Computed values

1. silicon carbide (SiC) [P6₃mc, #186], interstitial fluorine at the basal 90° Shockley partial with an silicon core, 4H polytype, Burgers vector 1/3⟨1-100⟩, line along ⟨11-20⟩, glide plane (0001), core structure: glide set, with the double-period reconstruction, one defect per 12.3 Å of line: r²SCAN (remark: not checked against measurements) transition level above the bulk valence band (+1/-1, at the core) 1.69 eV, transition level above the bulk valence band (+1/-1, in the bulk) 0.52 eV
2. gallium antimonide (GaSb) [F-43m, #216], Cd_Ga substitutional defect at a 90° Shockley partial with Ga core, Burgers vector 1/6⟨112⟩, line along ⟨110⟩, glide plane (111), core structure: glide set, with the double-period reconstruction, one defect per 17.3 Å of line: HSE06 on r²SCAN geometries (remark: not checked against measurements; includes the potential of a charged line, which depends on the cell; an electronic state is unsure) transition level above the bulk valence band (+1/-1, at the core) 0.30 eV
3. Si [Fd-3m], Fe on Si's site at the perfect 60° dislocation, Burgers vector 1/2⟨110⟩, line along ⟨110⟩, glide plane (111), core structure: glide set, with a 5/7 ring and its core atoms paired along the line, one defect per 15.4 Å of line: r²SCAN (remark: not checked against measurements) transition level above the bulk valence band (+1/0, in the bulk) 0.07 eV, transition level above the bulk valence band (0/-1, in the bulk) 0.34 eV
4. germanium (Ge) [Fd-3m, #227], C interstitial at the 30° Shockley partial dislocation, Burgers vector 1/6⟨112⟩, line along ⟨110⟩, glide plane (111), core structure: glide set, with its core atoms paired along the line, one defect per 16.1 Å of line: r²SCAN (remark: not checked against measurements) transition level above the bulk valence band (+1/0, in the bulk) 0.17 eV
5. gallium arsenide (GaAs) [F-43m, #216], Ga vacancy at the As core of the 60° perfect dislocation, Burgers vector 1/2⟨110⟩, line along ⟨110⟩, glide plane (111), core structure: glide set, with a 5/7 ring and a single period, one defect per 16.0 Å of line: HSE06 on r²SCAN geometries (remark: not checked against measurements; includes the potential of a charged line, which depends on the cell) transition level above the bulk valence band (+1/-1, at the core) 0.73 eV
6. AlSb [F-43m], interstitial Zn at the Sb core of the 30° Shockley partial, Burgers vector 1/6⟨112⟩, line along ⟨110⟩, glide plane (111), core structure: glide set, with its core atoms paired along the line, one defect per 17.5 Å of line: r²SCAN (remark: not checked against measurements) transition level above the bulk valence band (+2/+1, in the bulk) 0.16 eV, transition level above the bulk valence band (+1/0, in the bulk) 0.37 eV